Calculated properties

S at the Σ5 (210)[001] symmetric tilt grain boundary in fcc Cu (substituting on the most compressed Cu site, one solute atom per 0.86 nm²) was studied in DFT-r2SCAN (remark: this method missed its lab check), where its solute binding energy relative to a substitutional site in bulk Cu, negative if bound equals -0.07 eV.